Calculated properties

Ga substituting for Si (site 3 of 8) in 24R-SiC [R3m] (12.5% Ga) was studied in r2SCAN+D3(BJ)-ATM (remark: doubtful), where its net spin moment of the cell equals 0.292 μB and its largest spin moment on one atom equals 0.177 μB.
Within N12, a substitutional cadmium impurity at the sodium site (Cd_Na) (site 1 of 2) in Na2NiGaF7 [Imma] (1 in 8) (remark: not the ground state; doubtful: the moment doesn't fit the electron count, so bands are partly filled on this k-mesh) is found to have a net spin moment of the cell of 7.549 μB and a largest spin moment on one atom of 1.603 μB.
Within hybrid DFT (HSE06), a neutral scandium-site vacancy (V_Sc) (site 1 of 5) in Sc7AlN8 [P2/m] (32-atom cell) (remark: doubtful) is found to have a net spin moment of the cell of 0.250 μB and a largest spin moment on one atom of 0.272 μB.
A neutral carbon-site vacancy (V_C) (site 1 of 2) in C3N [Cmmm] (32-atom cell) was studied in DFT (LDA) (remark: doubtful: the moment doesn't fit the electron count, so bands are partly filled on this k-mesh), where its net spin moment of the cell equals 1.517 μB and its largest spin moment on one atom equals 0.658 μB.
A substitutional cobalt impurity at the boron site (Co_B) in Tl3BS3 [P2_1/m] (1 in 4) was studied in AK13, where its net spin moment of the cell equals 3.999 μB and its largest spin moment on one atom equals 2.480 μB.
Hg substituting for Al in Ca3Al3Si2NbO14 [P321] (1 in 6) was studied in DFT (LDA), where its net spin moment of the cell equals 1 μB and its largest spin moment on one atom equals 0.220 μB.
Ti substituting for Y in YScO4 [Cm] (25% Ti) was studied in WC, where its net spin moment of the cell equals 1 μB and its largest spin moment on one atom equals 0.168 μB.
Within hybrid DFT (HSE06), a neutral selenium-site vacancy (V_Se) (site 1 of 3) in Pb8S3Se3Te2 [Pm] (32-atom cell) is found to have a net spin moment of the cell of 0.000 μB and a largest spin moment on one atom of 0.000 μB.
A neutral cadmium-site vacancy (V_Cd) (site 2 of 2) in Cd2HgS3 [P6_3mc] (36-atom cell) was studied in r2SCAN+D3(BJ) (remark: doubtful: the moment doesn't fit the electron count, so bands are partly filled on this k-mesh), where its net spin moment of the cell equals 1.043 μB and its largest spin moment on one atom equals 0.178 μB.
A neutral Ca vacancy (site 2 of 2) in Ca3MgO4 [P4/mmm] (32-atom cell) was studied in DFT (LDA) (remark: doubtful: the moment doesn't fit the electron count, so bands are partly filled on this k-mesh), where its net spin moment of the cell equals 1.786 μB and its largest spin moment on one atom equals 0.501 μB.
Within r2SCAN+rVV10, a neutral iridium-site vacancy (V_Ir) in LiTaIrAl [F-43m] (32-atom cell) (remark: doubtful: the moment doesn't fit the electron count, so bands are partly filled on this k-mesh) is found to have a net spin moment of the cell of 0.882 μB and a largest spin moment on one atom of 0.099 μB.
Within DFT (PBEsol), a neutral gallium-site vacancy (V_Ga) in a sheet of GaSF (48-atom cell) is found to have a net spin moment of the cell of 3 μB and a largest spin moment on one atom of 0.614 μB.
A substitutional iodine impurity at the selenium site (I_Se) (site 1 of 2) in Cu3PS2Se2 [Pmn2_1] (1 in 8) was studied in r2SCAN+D4, where its net spin moment of the cell equals 1 μB and its largest spin moment on one atom equals 0.191 μB.
A neutral oxygen-site vacancy (V_O) (site 1 of 4) in Mg2CuAs2O8 [P-1] (26-atom cell) was studied in DFT (PBEsol), where its net spin moment of the cell equals 2 μB and its largest spin moment on one atom equals 0.616 μB.
Within PBEsol+SOC, Pb substituting for Sb (8-fold site) in YbMnSb2 [P4/nmm] (1 in 16) (remark: doubtful; 4f moments left out) is found to have a net spin moment of the cell of 0.838 μB, a largest spin moment on one atom of 3.546 μB and a largest orbital moment on one atom, in size of 0.055 μB.
Within r2SCAN+rVV10, a substitutional nickel impurity at the magnesium site (Ni_Mg) in rock-salt MgSe [Fm-3m] (1 in 27) is found to have a net spin moment of the cell of 2 μB and a largest spin moment on one atom of 1.454 μB.
Ca substituting for Cr in C40 CrSi2 [P6222] (1 in 9) was studied in MS-B86bl (remark: doubtful: the moment doesn't fit the electron count, so bands are partly filled on this k-mesh), where its net spin moment of the cell equals 0.846 μB and its largest spin moment on one atom equals 0.284 μB.
Within DFT (r2SCAN), a neutral Rb vacancy (site 2 of 2) in Rb4KH5 [R-3m] (40-atom cell) is found to have a net spin moment of the cell of 0.999 μB and a largest spin moment on one atom of 0.125 μB.
Within DFT (PBEsol), a neutral bromine antisite on the silver site (Br_Ag) (4-fold site) in CsAgBr2Cl [I4/mmm] (30-atom cell) (remark: doubtful: the moment doesn't fit the electron count, so bands are partly filled on this k-mesh) is found to have a net spin moment of the cell of 0.518 μB and a largest spin moment on one atom of 0.060 μB.
Within DFT (PBEsol), a substitutional germanium impurity at the arsenic site (Ge_As) in Zn3AsCl3 [Pm] (1 in 4) (remark: doubtful) is found to have a net spin moment of the cell of 0.333 μB and a largest spin moment on one atom of 0.055 μB.
Within EV93, a neutral chlorine-site vacancy (V_Cl) (1-fold site) in TaCl3Br [Immm] (30-atom cell) is found to have a net spin moment of the cell of 0.988 μB and a largest spin moment on one atom of 0.403 μB.
Within DFT (PBEsol), a substitutional nickel impurity at the indium site (Ni_In) in wolframite InTaO4 (1 in 4) is found to have a net spin moment of the cell of 1 μB and a largest spin moment on one atom of 0.768 μB.
Cr substituting for Al in delafossite CuAlO2 [R-3m] (1 in 16) was studied in BEEF-vdW, where its net spin moment of the cell equals 3 μB and its largest spin moment on one atom equals 2.802 μB.
Mo substituting for Cd in wurtzite CdSe [P63mc] (1 in 18) was studied in TASK (remark: doubtful), where its net spin moment of the cell equals 0.042 μB and its largest spin moment on one atom equals 0.023 μB.
A neutral gallium-site vacancy (V_Ga) (site 4 of 5) in Ga5Al2As6Sb [R3m] (42-atom cell) was studied in DFT (r2SCAN) (remark: doubtful), where its net spin moment of the cell equals 1 μB.
A neutral indium-site vacancy (V_In) (next to 4 P) in In4P3As [P-4m2] (32-atom cell) was studied in DFT (LDA) (remark: doubtful), where its net spin moment of the cell equals 0.003 μB and its largest spin moment on one atom equals 0.000 μB.
A neutral indium-site vacancy (V_In) (site 1 of 2) in RbYIn2Cl6 [R3] (30-atom cell) was studied in AM05, where its net spin moment of the cell equals 1 μB and its largest spin moment on one atom equals 0.226 μB.
Within DFT (PBEsol), a substitutional niobium impurity at the silicon site (Nb_Si) (site 2 of 2) in alpha-Si3N4 (1 in 24) (remark: doubtful: the cell isn't fully relaxed) is found to have a net spin moment of the cell of 1 μB and a largest spin moment on one atom of 0.434 μB.
A neutral scandium-site vacancy (V_Sc) (site 1 of 2) in Sc2H2ClBr3 [P3m1] (32-atom cell) was studied in r2SCAN+D3(BJ), where its net spin moment of the cell equals 1 μB and its largest spin moment on one atom equals 0.400 μB.
Within DFT (PBEsol), a substitutional germanium impurity at the bismuth site (Ge_Bi) in Ba2LuBiO6 [C2/m] (1 in 4) is found to have a net spin moment of the cell of 1 μB and a largest spin moment on one atom of 0.128 μB.
A neutral Tl-on-Ba antisite in Ba2TlNbO6 [R-3] (30-atom cell) was studied in DFT (PBEsol) (remark: doubtful: the moment doesn't fit the electron count, so bands are partly filled on this k-mesh), where its net spin moment of the cell equals 0.875 μB and its largest spin moment on one atom equals 0.185 μB.
Within DFT (r2SCAN), a neutral Sc vacancy (6-fold site) in MgSc4ZnO8 [R3m] (28-atom cell) is found to have a net spin moment of the cell of 3 μB and a largest spin moment on one atom of 0.776 μB.